DFT results

* delafossite CoPtO2(11-20), film thickness 8.4 Å: PBEsol density of states within about 0.2 eV of the Fermi energy 0.526 states/eV per atom
* SnNbS4 (P2/m), sheet, 1-layer: PBE+D3(BJ) density of states within about 0.2 eV of the Fermi energy 0.464 states/eV per atom
* TaGe2 (tantalum digermanide), (0001) film, ~9 Å thick, outermost Ta replaced by Nb: PBEsol (remark: doubtful: the average over energy may be far from the value at the Fermi level itself, and can even change the other way) density of states within about 0.2 eV of the Fermi energy 0.715 states/eV per atom
* SnMn3(0001) (P63/mmc), film thickness 4.2 Å: LDA density of states within about 0.2 eV of the Fermi energy 1.222 states/eV per atom, spin polarisation in the vicinity of the Fermi level -33.52 %, maximum local spin moment 3.383 Bohr magnetons
* fcc metallic silver(001), film thickness 12.2 Å: LDA density of states within about 0.2 eV of the Fermi energy 0.285 states/eV per atom
* TaNbC2 (P-6m2), (11-20) surface, 3.7 Å film: LDA density of states within about 0.2 eV of the Fermi energy 0.309 states/eV per atom
* GaPt2Sb(100) (Pmn21), film thickness 3.8 Å: PBEsol density of states within about 0.2 eV of the Fermi energy 0.606 states/eV per atom
* dhcp elemental potassium(10-10), film thickness 4.1 Å: PBEsol density of states within about 0.2 eV of the Fermi energy 0.821 states/eV per atom
* ZrSeTe (P-3m1), sheet, 1-layer: PBE+D2 density of states within about 0.2 eV of the Fermi energy 0.263 states/eV per atom
* Mo2W3Nb2 (C2/m): LDA density of states within about 0.2 eV of the Fermi energy 0.463 states/eV per atom
* WNbSe4 (Pmmn), sheet, N = 2 layers: r2SCAN+rVV10 density of states within about 0.2 eV of the Fermi energy 0.499 states/eV per atom
* hcp scandium (P63/mmc): LDA density of states within about 0.2 eV of the Fermi energy 2.055 states/eV per atom, Fermi-surface average of v_F 2.280 10⁵ m/s
* Pt3Ti, (111) film, ~9 Å thick, outermost Pt replaced by Pd: WC density of states within about 0.2 eV of the Fermi energy 0.570 states/eV per atom
* AgCoFe2(110) (Pmmm), film thickness 4.3 Å: PBE density of states within about 0.2 eV of the Fermi energy 1.075 states/eV per atom, spin polarisation in the vicinity of the Fermi level -72.30 %, maximum local spin moment 2.820 Bohr magnetons
* Ni3Pd(110) (Pmmm), film thickness 4.1 Å: PBEsol density of states within about 0.2 eV of the Fermi energy 1.896 states/eV per atom, spin polarisation in the vicinity of the Fermi level -77.94 %, maximum local spin moment 0.803 Bohr magnetons
* BiAu3 (Pmmn): PBE (remark: doubtful) density of states within about 0.2 eV of the Fermi energy 0.426 states/eV per atom